According to RPBE//rev-vdW-DF2, surface-mediated loss of the CH3CH(CH2)O ligand, Ti(CH3CH(CH2)O)* → Ti* + CH3CH(CH2)O*, on Si/Ti-terminated Ti5Si3(0001) (remark: the barrier may be too low, as DFT didn't follow the whole path) has an activation barrier from the adsorbed reactant of 1.26 eV.